Within DFT-HSE06, RhNiSi4 in R-3m, #166 is found to have a density of states within about 0.2 eV of the Fermi level of 0.148 states/eV per atom.
The (11-20) face of Ru2Ir2Co in R3m, #160 (9.3 Å film) was studied in SOGGA, where its density of states within about 0.2 eV of the Fermi level equals 1.329 states/eV per atom, its spin polarisation near the Fermi level equals -6.92 % and its largest spin moment on one atom equals 1.671 μB.
Within DFT-r2SCAN, a (110) film of Ti4MnIr (about 8 Å thick, with Co for the outermost Ir) is found to have a density of states within about 0.2 eV of the Fermi level of 0.817 states/eV per atom.
Within DFT-PBEsol, the (110) face of RhCoNiAl3 in P4mm, #99 (6.2 Å film) is found to have a density of states within about 0.2 eV of the Fermi level of 0.491 states/eV per atom, a spin polarisation near the Fermi level of -4.55 % and a largest spin moment on one atom of 0.114 μB.
HfTaVC2 in R3m, #160 was studied in DFT-r2SCAN, where its density of states within about 0.2 eV of the Fermi level equals 0.457 states/eV per atom.
Zr4Co in Ibam, #72 was studied in DFT-PBEsol, where its density of states within about 0.2 eV of the Fermi level equals 1.416 states/eV per atom, its shear modulus (Hill average) equals 18.85 GPa, its Young's modulus (Hill average) equals 53.34 GPa, its Poisson's ratio (Hill average) equals 0.415, its longitudinal speed of sound in a polycrystal equals 4.268 km/s and its transverse speed of sound in a polycrystal equals 1.628 km/s.
Within DFT-HSE06, the (110) face of ZrTiCoPd in P4mm, #99 (4.2 Å film) is found to have a density of states within about 0.2 eV of the Fermi level of 0.808 states/eV per atom.
Within DFT-r2SCAN, the (100) face of La3Pt3Ni in Imm2, #44 (4.0 Å film) is found to have a density of states within about 0.2 eV of the Fermi level of 0.867 states/eV per atom.